DFT results

Task: estimate the DFT-HSE06 result for Er substituting for In in cubic ordered In0.25Al0.75As (#215) (an ordered alloy).
Answer: shortest Er–As separation, defect charge 0 2.71 angstrom and distance of the Er atom from the lattice site, charge 0 0.02 angstrom